Computed values

Crystal; Space group; System; Functional; Remark; Defect formation energy [eV]
MgCd3S3Te; Cm; neutral vacancy on the Cd sublattice (site 5 of 6), 32-atom host supercell, chemical potentials taken from the elemental phases; r²SCAN; -; 3.7
tungsten diphosphide; C2/m; neutral C at an interstitial site, W-rich limit, 36-atom supercell; r²SCAN; -; 3.5
Sc5Sn3; P63/mcm; neutral H interstitial, 32-atom cell, Sn-rich; OFR2; doubtful: it includes the strain energy of another functional's geometry; -0.7
CaAuCu4; F-43m; neutral vacancy on the Au sublattice, 24-atom host supercell, chemical potentials taken from the elemental phases; GGA-PBEsol; -; 1.8
In4PAs3; R-3m; neutral In vacancy (next to 6 As), 32-atom cell, from the pure elements; PET-OMat-S (machine-learned potential); -; 1.5
CoCuSnBi; P3m1; neutral Bi interstitial, 36-atom cell, from the pure elements; HSE06; doubtful: it includes the strain energy of another functional's geometry; 1.8
Ca2ScPt7P3; I-4m2; neutral vacancy on the P sublattice (4-fold site), 26-atom host supercell, chemical potentials taken from the elemental phases; LDA; doubtful: it includes the strain energy of another functional's geometry; 3.9
CaLa3Fe4O12; Pm; neutral La-on-Fe antisite (site 2 of 2), 40-atom cell, from the pure elements; GGA-PBEsol; doubtful: two programs disagree under PBEsol; -0.6
YLuSc2O6; R3; neutral Sc interstitial, 40-atom cell, from the pure elements; r²SCAN; doubtful; 3.6
InGa2AsSb2; Pm; neutral vacancy on the In sublattice (next to 1 As and 3 Sb), 24-atom host supercell, chemical potentials taken from the elemental phases; r²SCAN; doubtful; 2.4
CrAu12In3; P4/mmm; neutral vacancy on the Au sublattice (site 4 of 5), 32-atom host supercell, chemical potentials taken from the elemental phases; GGA-PBEsol; -; 0.7
LiScPdSn; F-43m; neutral Sc-on-Li antisite, 32-atom cell, from the pure elements; TM; doubtful: it includes the strain energy of another functional's geometry; 1.3